We ran PBE0-D3(BJ)/SMD//B3LYP-D4 on In–P oxidation by H₂O₂(aq) in InP modeled as the In(OH)₂(H₂O)-PH₂ cluster (explicit solvation by 2 extra waters, 1 molar etchant, oxidation in more than one elementary step) (remark: this method missed its lab check; includes the metal's uptake of water; the metal may hold too few waters) and found that its Gibbs energy of the fourth transition state relative to the separated reactants (In-O forms, 25 °C) is -307.9 kJ/mol, its Gibbs energy of the fourth intermediate relative to the separated reactants (with the bond whole and a new group other than water on the metal after the oxidant has split, 25 °C) is -323.4 kJ/mol, its Gibbs energy of the fifth transition state relative to the separated reactants (2 H transfers, 25 °C) is -294.0 kJ/mol, its Gibbs energy of the fifth intermediate relative to the separated reactants (with the bond whole and a new group other than water on the metal after the oxidant has split, 25 °C) is -321.4 kJ/mol, its Gibbs energy of the sixth transition state relative to the separated reactants (In-P breaks and H transfer, 25 °C) is -270.0 kJ/mol and its Gibbs energy of the product complex relative to the separated reactants (25 °C) is -436.1 kJ/mol.